Compound  Symmetry  System  Theory  Mean in-plane stress σ∥ (positive = tensile) [GPa]
HgAsSb  P3m1, No. 156  +2% biaxial strain in the (0001) plane  HSE06 hybrid DFT  0.256
Sn₂Sb₂Te₃S₂  Cm, No. 8  -1.5% biaxial strain in the (100) plane  GGA-PBEsol  -1.641
AgCu₂In₅  Cm, No. 8  -2.4% biaxial strain in the (001) plane  r2SCAN meta-GGA  -1.476
SrRuFeO6  P-31c  -4.5% biaxial strain in the (0001) plane, other dimensions held  r2SCAN meta-GGA  -17.60
ordered Ga₀.₅Al₀.₅Bi  Pmm2, No. 25  +3% biaxial strain in the (001) plane  GGA-PBEsol  1.672
CsCl-type CoFe  -  +3% biaxial strain in the (110) plane  r2SCAN meta-GGA  10.88
RbGaHf2O6  P4/mmm  +4.5% biaxial strain in the (110) plane  r2SCAN meta-GGA  12.14
L10 CoPt  P4/mmm, No. 123  +1.5% biaxial strain in the (001) plane  GGA-PBEsol  5.266
wolframite-type GaTaO₄  -  +2% biaxial strain in the (010) plane, other dimensions held  GGA-PBEsol  9.136
lonsdaleite Ge  -  +4.5% biaxial strain in the (11-20) plane, other dimensions held  MS-PBEl  6.239
MnN  I4/mmm, No. 139  +2% biaxial strain in the (001) plane, other dimensions held  GGA-PBEsol  10.14
Ba₂ZnAl  Imm2, No. 44  -0.75% biaxial strain in the (100) plane  N12  -0.533